Calculated properties

Task: estimate the DFT (r2SCAN) result for substitutional vanadium on the Ge site in tetragonal GeO2.
Answer: net atomic charge of V from Bader analysis, defect charge state +1 2.43 e, net atomic charge of V from Bader analysis, defect charge state 0 2.24 e and net atomic charge of V from Bader analysis, defect charge state -1 1.98 e

Q: What does r2SCAN+rVV10 give for substitutional vanadium on the Cd site in wurtzite CdSe?
A: The net atomic charge of V from Bader analysis, defect charge state +1 is 1.43 e and the net atomic charge of V from Bader analysis, defect charge state 0 is 1.26 e.